Computed values

| crystal | symmetry | system | theory | result |
|---|---|---|---|---|
| InAl4AsSb4 | R3m | (11-20) surface, 4.3 Å film | MS1 | ionization potential (IP) 5.37 eV |
| intermetallic Sc2Ni2Zn | No. 71 | (0 1 0) surface plane, 10.2 Å film | DFT (r2SCAN) | mean nearest-neighbour distance 2.429 angstrom; slab thickness d between the centres of the outermost atoms 9.662 angstrom; smallest interatomic separation 2.192 angstrom |
| SmCoSb2 (samarium cobalt antimonide) | No. 129 | - | DFT (PBEsol) | DOS within ~0.4 eV of E_F 2.355 states/eV per atom; spin polarisation in the vicinity of the Fermi level 73.81 %; highest spin moment of any atom 5.549 Bohr magnetons |
| intermetallic NbAu | No. 67 | (1 0 0) surface plane, 3.6 Å film | MS-PBEl | electron work function 4.18 eV |